Se₅S₃ (space group P1, #1)
functional: TASK
electron effective mass m*: 0.38 mₑ

Zn₂IrTi(110) surface (space group F4̄3m, #216), 6.5 Å film
functional: GGA-PBEsol
theoretical VBM–CBM gap: 0.00 eV

Mo₆BaTe₆ (space group P6̄, #174), neutral Te vacancy defect (Vac_{Te}) (site 1 of 2), 26-atom cell
functional: r²SCAN
average nearest-neighbor outward relaxation at the defect site: 0.010 Å
maximum change in position of a host atom: 0.097 Å

AuPd₂Zr (space group I4/mmm, #139)
functional: PET-MAD-S 1.6 (machine-learned potential)
average volume per atom: 16.8 Å^3/atom

La2Pd4InAl (space group P-3m1), (10-10) surface, 7.8 Å film
functional: r²SCAN
work function Φ: 3.29 eV

Al₂ZnSc₂(100) surface (space group P4/mbm, #127), 13.1 Å film
functional: DFT-LDA
DOS within ~0.2 eV of E_F: 0.826 states/eV per atom

Al₂Ir₂Fe₂MnTi (space group P4̄m2, #115)
functional: TM
DOS within ~0.4 eV of E_F: 0.452 states/eV per atom
spin polarisation in the vicinity of the Fermi level: 89.18 %
maximum local spin moment: 2.785 μ_B

TiNb₅C₆ (space group C2/m, #12), neutral C vacancy defect (Vac_{C}) (site 2 of 2), 36-atom cell
functional: r²SCAN
average nearest-neighbor outward relaxation at the defect site: 0.111 Å
maximum change in position of a host atom: 0.129 Å

Mg3BN3 (space group P4/mmm), neutral B interstitial, 56-atom cell
functional: PBEsol0
remark: doubtful
theoretical largest energy gap near the Fermi level: 1.625 eV

InGa4As2Sb3 (space group I-4m2)
functional: r²SCAN+rVV10
ΔE_f: -0.24 eV per atom

InScMgCa (space group F4̄3m, #216), Zr replacing Sc (Zr_{Sc}), 1 in 8
functional: SOGGA
remark: doubtful: it includes the strain energy of another functional's geometry
ΔE_sub: 0.75 eV

Zn₄PtLa₅(110) surface (space group P4/mmm, #123), 5.2 Å film
functional: PET-OMAD-S (machine-learned potential)
remark: doubtful: the cells may differ in a second way, such as a distortion that only some of them made, so their differences needn't come from the stated change
surface formation energy: 0.74 J m⁻²

KCaBrI2 (space group P21/m)
functional: GGA-PBEsol
average volume per atom: 40.0 Å^3/atom

CsPSSe₂ (space group Immm, #71), I replacing Se (I_{Se}), 1 in 16
functional: r²SCAN
lattice constant a: 7.478 Å
unit cell dimension b: 9.389 Å
c: 9.797 Å
average distance from the dopant site to its nearest neighbor: 2.984 Å
lattice volume change on a per-atom basis: 0.957 %

PtTe₅(100) surface (space group P2/m, #10), 20.4 Å film
functional: r²SCAN+SOC
work function Φ: 4.93 eV

Pt5Ni3Cu8 (space group C2/m), Pd substituting for Pt (site 1 of 3), 1 in 15
functional: r²SCAN+SOC
DOS within ~0.4 eV of E_F: 0.712 states/eV per atom

LiCd2AlSe4 (space group I-4), Zn substituting for Al, 1 in 5
functional: r²SCAN
lattice constant a: 5.896 Å
c: 11.84 Å
average bond length at the dopant site (4 nearest neighbors): 2.449 Å
lattice volume change on a per-atom basis: 0.064 %

MoV₅(010) surface (space group C2/m, #12), 8.5 Å film
functional: r²SCAN
mean NN distance: 2.491 Å
separation of the film's two opposite outermost atomic planes: 6.272 Å
smallest interatomic separation: 2.446 Å

MgAs₂O₆(112̄0) surface (space group P3̄1m, #162), 9.6 Å film
functional: GGA-PBEsol
ionization potential (IP): 7.65 eV

BaScAs (space group P4/nmm), (101) surface, 15.9 Å film
functional: HISS
work function Φ: 2.32 eV

HfTi2VO8 (space group Cm), neutral O vacancy (site 3 of 8), 36-atom cell, from the pure elements
functional: HSE
ΔE_f: 4.12 eV

Zn₅HgS₃Te₃ (space group P3m1, #156), In replacing Zn (In_{Zn}) (site 1 of 5), 1 in 15
functional: DFT-LDA
remark: doubtful: the moment doesn't fit the electron count, so bands are partly filled on this k-mesh
net magnetic moment of the simulation cell (spin only): 0.799 μ_B
maximum local spin moment: 0.137 μ_B

AgPt₈(100) surface (space group I4/mmm, #139), 10.1 Å film
functional: r²SCAN
surface formation energy: 2.01 J m⁻²

Ga₃Zr₅, (101) film, about 7 Å thick, with Al for the outermost Ga
functional: N12
DOS within ~0.2 eV of E_F: 1.242 states/eV per atom

CuAg₄(110) surface (space group P4/nmm, #129), 8.1 Å film
functional: AM05
work function Φ: 4.12 eV

Pd3Au13 (space group Amm2), neutral Au vacancy (site 3 of 7), 32-atom cell
functional: HISS
DOS within ~0.4 eV of E_F: 0.216 states/eV per atom

Cr2GaC (space group R-3m), (11-20) surface, 8.5 Å film
functional: GGA-PBEsol
DOS within ~0.2 eV of E_F: 0.891 states/eV per atom
spin polarisation in the vicinity of the Fermi level: 25.65 %

Sr3Hg2SnGe (space group C2/c)
functional: GGA-PBEsol
average volume per atom: 30.4 Å^3/atom

TiHf₂Se₄Te₂, sheet
functional: r²SCAN
remark: doubtful
DOS within ~0.4 eV of E_F: 0.253 states/eV per atom

MgLi₂I₄ (space group Cmmm, #65)
functional: r²SCAN
lattice constant a: 8.553 Å
unit cell dimension b: 12.04 Å
c: 4.220 Å

Ba3Au (space group R-3m)
functional: MVS
DOS within ~0.2 eV of E_F: 1.145 states/eV per atom
mean Fermi velocity ⟨v_F⟩: 2.501 10⁵ m/s

IrRu(112̄0) surface (space group P6̄m2, #187), 5.4 Å film
functional: GGA-PBEsol
surface formation energy: 3.69 J m⁻²